{"compound": "GaAl2P2As", "space_group": "Imm2", "method": "r2SCAN meta-GGA", "mean electronic relative permittivity": 8.361, "long-wavelength refractive index (mean over directions)": 2.892}
{"compound": "HfTi3O8", "space_group": "Immm", "method": "DFT (PBE)", "mean electronic relative permittivity": 6.996, "long-wavelength refractive index (mean over directions)": 2.645}
{"compound": "MgCdGa4O8", "space_group": "F-43m", "method": "DFT (PBEsol)", "mean electronic relative permittivity": 4.091, "long-wavelength refractive index (mean over directions)": 2.023, "birefringence (extraordinary less ordinary index)": 0.000}
{"compound": "CsRb3H4", "space_group": "Pm-3m", "method": "DFT (PBE)", "mean electronic relative permittivity": 2.934}
{"compound": "B3As2N", "space_group": "Cmc21", "method": "DFT (PBEsol)", "mean electronic relative permittivity": 9.384, "long-wavelength refractive index (mean over directions)": 3.063}
{"compound": "SnHfGeSiO8", "space_group": "Pmmm", "method": "DFT (PBE)", "remark": "doubtful", "mean electronic relative permittivity": 4.550, "long-wavelength refractive index (mean over directions)": 2.133}
{"compound": "ilmenite-type MgSnO3", "space_group": "R-3", "method": "DFT (PBEsol)", "mean electronic relative permittivity": 3.869, "long-wavelength refractive index (mean over directions)": 1.967, "birefringence (extraordinary less ordinary index)": -0.093}
{"compound": "Mg3ZnS4", "space_group": "Cmmm", "method": "DFT (PBEsol)", "mean electronic relative permittivity": 6.376}
{"compound": "Rb2AgSbCl6", "space_group": "Fm-3m", "method": "DFT (PBEsol)", "mean electronic relative permittivity": 4.743, "long-wavelength refractive index (mean over directions)": 2.178, "birefringence (extraordinary less ordinary index)": 0.000}
{"compound": "CsTl3Sn2Cl12", "space_group": "P-4m2", "method": "DFT (PBEsol)", "mean electronic relative permittivity": 3.739, "long-wavelength refractive index (mean over directions)": 1.934}
{"compound": "InAlO3", "space_group": "R3c", "method": "DFT (PBE)", "mean electronic relative permittivity": 4.227, "long-wavelength refractive index (mean over directions)": 2.056, "birefringence (extraordinary less ordinary index)": -0.066}
{"compound": "CaMg2N2", "space_group": "P-3m1", "method": "r2SCAN meta-GGA", "mean electronic relative permittivity": 5.154, "long-wavelength refractive index (mean over directions)": 2.270, "birefringence (extraordinary less ordinary index)": 0.094}
{"compound": "Cs2SnF6", "space_group": "P-3m1", "method": "r2SCAN meta-GGA", "mean electronic relative permittivity": 2.124, "long-wavelength refractive index (mean over directions)": 1.458, "birefringence (extraordinary less ordinary index)": -0.017}
{"compound": "Cs2CdS2O6", "space_group": "R-3m", "method": "DFT (PBEsol)", "mean electronic relative permittivity": 3.193, "long-wavelength refractive index (mean over directions)": 1.787, "birefringence (extraordinary less ordinary index)": -0.112}
{"compound": "Cs2FCl", "space_group": "P4/mbm", "method": "DFT (PBEsol)", "mean electronic relative permittivity": 2.701, "long-wavelength refractive index (mean over directions)": 1.644, "birefringence (extraordinary less ordinary index)": 0.025}
{"compound": "Na3SbSe2S2", "space_group": "Fmm2", "method": "r2SCAN meta-GGA", "mean electronic relative permittivity": 4.707, "long-wavelength refractive index (mean over directions)": 2.170}
{"compound": "tetragonal SrHfO3", "space_group": "I4/mcm", "method": "DFT (PBE)", "mean electronic relative permittivity": 4.369, "long-wavelength refractive index (mean over directions)": 2.090, "birefringence (extraordinary less ordinary index)": 0.029}
{"compound": "Cu3In2AlO6", "space_group": "C2/m", "method": "DFT (PBEsol)", "remark": "doubtful", "mean electronic relative permittivity": 5.497, "long-wavelength refractive index (mean over directions)": 2.345}
{"compound": "Li2TiO3", "space_group": "C2/c", "method": "DFT (PBEsol)", "mean electronic relative permittivity": 5.309, "long-wavelength refractive index (mean over directions)": 2.304}
{"compound": "CdHgI4", "space_group": "P-4m2", "method": "PBE+D3(BJ)", "mean electronic relative permittivity": 5.349}
{"compound": "ScInN2", "space_group": "P4/mmm", "method": "DFT-LDA", "remark": "doubtful", "mean electronic relative permittivity": 10.89, "long-wavelength refractive index (mean over directions)": 3.300}
{"compound": "TiGeSi2O8", "space_group": "C2", "method": "r²SCAN+D3(BJ)-ATM", "mean electronic relative permittivity": 2.567, "long-wavelength refractive index (mean over directions)": 1.602}
{"compound": "K4ZnAs2", "space_group": "R-3m", "method": "DFT (PBE)", "remark": "doubtful", "mean electronic relative permittivity": 5.096}
{"compound": "Li4Zn4As3P", "space_group": "P-43m", "method": "DFT (PBE)", "remark": "doubtful", "mean electronic relative permittivity": 12.52, "long-wavelength refractive index (mean over directions)": 3.538}